cubic Ni₈N (space group Fm3̄m), substitutional palladium on the nickel site (Pd_Ni) (13-fold site), 1-in-32 replacement by r2SCAN → a 7.183 Å, mean shortest interatomic distance from the doping site 2.052 Å, per-atom volume change ΔV/V0 1.524 %
B2 MnPd (space group Pm-3m), Ti substituting for Mn, 1 in 16 by r2SCAN (remark: not the ground state) → a 3.116 Å, ⟨dNN⟩ (dopant site, 8-fold coordination) 2.666 Å, per-atom volume change ΔV/V0 0.427 %
monoclinic AgGaSTe (space group Cc), substitutional indium on the gallium site (In_Ga), 1-in-8 replacement by r2SCAN → a 8.582 Å, b lattice parameter 8.613 Å, lattice parameter c 6.965 Å, ⟨dNN⟩ (dopant site, 4-fold coordination) 2.637 Å, per-atom volume change ΔV/V0 1.484 %
trigonal Hf₃Ir₂CuAl₃ (space group P31m), substitutional indium on the iridium site (In_Ir), 1-in-6 replacement by r2SCAN → a 7.127 Å, lattice parameter c 3.479 Å, ⟨dNN⟩ (dopant site, 9-fold coordination) 2.895 Å, per-atom volume change ΔV/V0 2.366 %
tetragonal W₄Ag (space group I4/m), substitutional copper on the silver site (Cu_Ag), 1-in-5 replacement by r2SCAN → a 7.074 Å, lattice parameter c 3.197 Å, ⟨dNN⟩ (dopant site, 14-fold coordination) 2.914 Å, per-atom volume change ΔV/V0 -1.080 %
monoclinic Pb₅Sn₂Se₂Te₅ (space group Cm), substitutional gallium on the tin site (Ga_Sn) (next to 3 Se and 3 Te), 1-in-6 replacement by r2SCAN → a 7.760 Å, b lattice parameter 4.496 Å, lattice parameter c 26.00 Å, ⟨dNN⟩ (dopant site, 6-fold coordination) 3.086 Å, per-atom volume change ΔV/V0 -0.920 %
zinc-blende BeS (space group F-43m), C substituting for Be, 1 in 27 by r2SCAN → a 4.876 Å, ⟨dNN⟩ (dopant site, 4-fold coordination) 2.151 Å, per-atom volume change ΔV/V0 0.163 %
orthorhombic HfZr₃O₈ (space group C222) by r2SCAN → a 5.665 Å, b lattice parameter 10.65 Å, lattice parameter c 5.665 Å, D_calc 5.637 g/cm³, average nearest-neighbor distance ⟨dNN⟩ 2.065 Å, average distance from Hf to its 6 nearest neighbors 2.078 Å